Computed values

With r2SCAN+rVV10, we obtain for PtSi(101) [Pnma] grown on LaGaO3(001) [Pnma] (remark: this method failed a lab check: work of separation) a work of interfacial separation of 1.37 J/m². Calculations on Ir(110) [Fm-3m] grown on Sc2Si2O7(110) [C2/m] with r2SCAN+rVV10 (remark: this method failed a lab check: work of separation) yield a work of interfacial separation of 1.43 J/m². Calculations on HfO2(001) [P4_2/nmc] grown on HfZrO4(001) [P2_1] [ferroelectric hafnia (100)] with r2SCAN+rVV10 yield a work of interfacial separation of 3.67 J/m², a shortest nearest-neighbour distance across the interface of 2.13 angstrom and an interface dipole of 0.04 eV. With r2SCAN+rVV10, we obtain for WN(10-10) [P-6m2] grown on SiC(110) [F-43m] (remark: this method failed a lab check: work of separation) a work of interfacial separation of 1.98 J/m².